| formula | space group | theory | result |
|---|---|---|---|
| perovskite ZnGeO3 | Pnma | r²SCAN | conduction-band density-of-states effective mass 0.26 m_e; conduction band effective density of states Nc at 300 K 3.3e+18 per cm³; spacing of the two lowest CBs 2.89 eV; hole mass 3.2 m_e; mdh* 5.3 m_e; effective density of states in the valence band at 300 K 3.1e+20 per cm³ |
| CoFe4Ta | F-43m | r²SCAN | real part of the dielectric function at 633 nm 0.19; Im(ε) at 633 nm 28 |